| Crystal | System | Method | Result |
|---|---|---|---|
| CoFe | (010) surface slab, approx. thickness: 10 Å, orientation: {110} (parent cubic basis), substitution: W for outermost Fe | DFT (PBE) | density of states within about 0.2 eV of the Fermi level 1.202 states/eV per atom; spin polarisation near the Fermi level -47.58 %; largest spin moment on one atom 2.711 μB |
| orthorhombic PdSn | (0 1 0) surface, 8.0 Å thick | DFT (PBE) | density of states within about 0.2 eV of the Fermi level 0.453 states/eV per atom |